Calculated properties

compound & method & activation entropy at 298 K and 1 bar (from separated reactants, singlet path) [J/(mol K)] & zero-point contribution to the activation enthalpy (from separated reactants, singlet path) [kJ/mol] \\
\hline
gas-phase formation of Si$_{2}$H$_{6}$ and HCl from SiH$_{3}$Cl and SiH$_{4}$ by silylation & ωB97X-D3(BJ) & -125.0 & -0.5 \\